First-principles data

[HSE06 on r²SCAN geometries] low-density amorphous structure of InGaZnO₄ at 4.75 grams per cubic centimetre, Zn atom (bonded to 4 O; 3.80 Å from the defect) at an O vacancy holding two H (charge 0; as two H on metals; the missing O was bonded to 2 In and 1 Ga; nearest metals Ga at 1.7 Å, In at 2.0 Å, In at 2.4 Å, Ga at 3.3 Å and Zn at 3.8 Å) (remark: such values missed their lab check; a learned potential made the glass): C_Q (e²qQ/h) of ⁶⁷Zn = -28.3 MHz